Computed values

- amorphous indium gallium zinc oxide with an atomic ratio of In:Ga:Zn = 2:2:1, O atom (bonded to 2 In, 1 Ga and 1 Zn; 2.52 Å from the defect) at interstitial H (charge -1; as H on metal; nearest metals In at 1.8 Å, In at 1.9 Å, Ga at 2.7 Å, Ga at 3.2 Å and In at 3.4 Å): r2SCAN meta-GGA (remark: such values missed their lab check; a learned potential made the glass; usually not the lowest form at this charge) ¹⁷O quadrupole coupling constant (C_Q) -2.08 MHz, ηQ 0.84
- trimethylsilylated α-cristobalite SiO2(101) with 2.4 OSiMe3 and 2.4 OH per nm², etch step (*O)Si(CH3)3 + SF4(g) → (*O)SiF(CH3)2 + CH3(SF3)(g) (SF4 replacing CH3), 1.63 nm² cell: transition-state theory on ωB97M-V//r²SCAN+rVV10 with a CCSD(T) cluster correction (remark: r2SCAN+rVV10 missed its lab check on barriers; a lower path may exist) log10 of the rate per vacant site in s⁻¹ for barrier crossing from the gas phase, 1 Torr and 25 °C -36.0, log10 of the rate per vacant site in s⁻¹ for barrier crossing from the gas phase, 1 Torr and 250 °C -20.3, log10 of the rate per vacant site in s⁻¹ for barrier crossing from the gas phase, 1 Torr and 600 °C -11.8, log10 of the first-order rate constant in s⁻¹ for reaction of the adsorbed reactant at 25 °C -29.5, log10 of the first-order rate constant in s⁻¹ for reaction of the adsorbed reactant at 250 °C -11.8, log10 of the first-order rate constant in s⁻¹ for reaction of the adsorbed reactant at 600 °C -2.4